DFT results

At the harmonic transition-state theory on RPBE//rev-vdW-DF2 level, HCOOH* → CHOH* + O* on EtCp-precovered Ru(0001) (1.9 EtCp/nm²) (cell cross-section 1.59 nm^2) shows a log10 of the rate constant of the forward reaction in s⁻¹ at 200 °C of -0.5, a log10 of the rate constant of the forward reaction in s⁻¹ at 300 °C of 1.7 and a log10 of the rate constant of the forward reaction in s⁻¹ at 400 °C of 3.3. At the harmonic transition-state theory on r²SCAN+rVV10//rev-vdW-DF2 level, CF3CO* → CCF3* + O* on Ir(111) (remark: the same calculation in rev-vdW-DF2 missed its lab check on barriers) shows a log10 of the rate constant of the forward reaction in s⁻¹ at 200 °C of -2.3, a log10 of the rate constant of the forward reaction in s⁻¹ at 300 °C of 0.4, a log10 of the rate constant of the forward reaction in s⁻¹ at 400 °C of 2.2 and a log10 of the backward rate constant in site⁻¹ s⁻¹ at 300 °C and unit coverages of -4.2.